Compound, Space group, System, Functional, Remark, Ionization potential [eV]
monoclinic AlB5N6 (100) surface, C2, 11.9 Å film, HSE, -, 7.73
trigonal CdMgSe3Zn (11-20) surface, P3m1, 8.3 Å film, r²SCAN, -, 6.13
monoclinic S10Sn4Zr, C2/m, "2D form, 1 layer", r²SCAN+D3(BJ)-ATM, -, 6.97
tetragonal ordered Mg0.75Zn0.25O (100) surface, P4/nmm, 4.5 Å film, r²SCAN+rVV10, -, 4.16
MgHg4SeTe4, Imm2, "(100) surface, 4.6 Å film", r²SCAN, -, 5.27
SrPb2Te3, P-3m1, "(11-20) surface, 11.5 Å film", HSE, -, 4.68
BaZnTiSe4, -, "(100) film, about 12 Å thick (on the ordered crystal's own axes), with S for the outermost Se", GGA-PBEsol, -, 5.78
tetragonal Cd3Mg2Se2Te3 (100) surface, I-4m2, 8.9 Å film, r²SCAN+D4, -, 5.86
orthorhombic K2Pd3Se4 (110) surface, Fmmm, 5.5 Å film, HISS, -, 4.03
monoclinic MoS4Te2W2, Cm, "2D form, 2 layers", SG4, doubtful, 3.70
monoclinic CdGe2O6Sn (001) surface, C2/c, 7.9 Å film, SG4, -, 5.19
NaGeP, P63mc, "(10-10) surface, 12.5 Å film", HISS, -, 4.06
Br6CrMgRb, -, "(11-20)-cut slab, about 10 Å thick, with I for the outermost Br", HSE, -, 6.90
monoclinic zinc molybdate (010) surface, P2_1/c, 10.2 Å film, HLE17, -, 9.41
trigonal As2Be2LiNa (11-20) surface, P-3m1, 9.5 Å film, HSE, -, 4.87
orthorhombic tungsten diphosphide (100) surface, Cmc2_1, 6.3 Å film, HISS, -, 5.29
Hf2S4Se2Zr, -, "niobium substituting for zirconium in a sheet, 1 in 4", HISS, -, 6.78
InScO3, R3m, "(11-20) surface, 6.8 Å film", LDA, -, 6.35
PbSnS2, P-3m1, "(10-10) surface, 4.7 Å film", r²SCAN, -, 4.90
orthorhombic BrF3PdRb2 (110) surface, Amm2, 7.2 Å film, HSE, "doubtful: the cells may differ in a second way, such as a distortion that only some of them made, so their differences needn't come from the stated change", 6.15
Cu2InAlSe4, I-42m, "(100) surface, 11.3 Å film", vdW-DF2, -, 4.98
SiP, -, "Ge substituting for Si in a sheet, 1 in 32", HSEsol, -, 6.48
monoclinic AgAsPbS3 (001) surface, P2_1/c, 10.9 Å film, HISS+SOC, -, 6.27
orthorhombic barium trisulfide (100) surface, Aea2, 10.3 Å film, PBEsol+D3, -, 3.96